Calculated properties

When the reaction Ti(CH3CH(CH3)O)2N* + H* → Ti(CH3CH(CH3)O)N* + CH3CH(CH3)OH* on N/Ti-terminated TiN(100) is calculated with harmonic transition-state theory on r²SCAN+rVV10//rev-vdW-DF2 (remark: the same calculation in rev-vdW-DF2 missed its lab check on barriers; the saddle is only one stage's, and another may be higher; a lower minimum than the products' lies just after the saddle; DFT didn't follow the whole path), the common logarithm of the rate constant of the back reaction in s⁻¹ per site, at 300 °C and unit coverages is 10.8.
When the reaction Mo(NMe2)4 → Mo(NMe2)3* + NMe2* (Mo(NMe2)4 = tetrakis(dimethylamido)molybdenum) at a full inhibitor layer of acetylacetone (enol) (bound by Hacac → C5H7O2* + ½ H2; 2.7 per nm²), less one molecule per cell, on bare W(110) (1.48 nm² cell, gas at 10 Pa) is calculated with transition-state theory on rev-vdW-DF2//r²SCAN+rVV10 (remark: not checked against measurements; from a constrained structure, not a true saddle; its electronic state is in doubt; the top may be a constrained point on the way into the layer; with estimated vibrations), the log10 of the surface reaction rate constant relative to the adsorbed state, k in s⁻¹, T = 250 °C is -5.1.